First-principles data

Calculations on Zr(La) in CaLaPd5P2 (P4/mmm) (1 in 4) with HSE06 hybrid DFT yield a density of states within about 0.4 eV of the Fermi energy of 0.195 states/eV per atom. With GGA-PBEsol, we obtain for K(Cs) in CsTcCl6 (R-3m) (1 in 4) (remark: doubtful: the average over energy may be far from the value at the Fermi level itself, and can even change the other way) a density of states within about 0.4 eV of the Fermi energy of 0.857 states/eV per atom.